Computed values

Compound; Space group; Functional; Volume per atom [Å³ per atom]
AlCdSbSe; I2₁2₁2₁, orthorhombic; r2SCAN; 29.0
Ca₂LaN; P4/nmm, tetragonal; r2SCAN; 29.2